First-principles data

formula & space group & system & functional & remark & result \\
\hline
TiTa2Nb5 & I4/mmm, #139 & neutral niobium on the titanium site, vs. pure elements, 32 atoms/cell & GGA-PBEsol & - & formation energy -0.18 eV \\
(010) Ag2CdSiSSe3 surface & Cm, #8 & 12.2 Å slab & LDA & - & theoretical smallest direct gap 0.847 eV \\
(100) CsPb2F5 surface & I4/mmm, #139 & 7.1 Å slab & HSEsol & doubtful: the cell's symmetry or starting geometry may have kept it from a lower structure & ionization potential 5.30 eV \\
MnAl2 & Fddd, #70 & - & PET-OMat-S (machine-learned potential) & - & volume 13.6 Å³ per atom \\